In5Al3P7As in Cm
functional: DFT-PBEsol
unit cell dimension a: 8.119 Å
unit-cell parameter b: 8.132 Å
c: 12.18 Å
lattice angle β of the conventional cell: 109.4 deg